Calculated properties

InAlPSb (space group Pmm2, #25), uniaxial strain ∥ [100]: +2.25%, transverse dimensions constant / GLLB-SC / calculated energy band gap 1.00 eV
Zr2TiSiO8 (space group Cmmm, #65), -1% uniaxial strain parallel to [100] / DFT (PBE) / calculated energy band gap 1.65 eV
CdMg3S2Se2 (space group P3m1, #156), at 8 GPa / hybrid DFT (HSE06) / calculated energy band gap 2.94 eV
ordered Ga0.5Al0.5N (space group P3m1, #156), +2.25% biaxial (0001) strain at constant perpendicular cell length / HSE06@PBE / calculated energy band gap 3.62 eV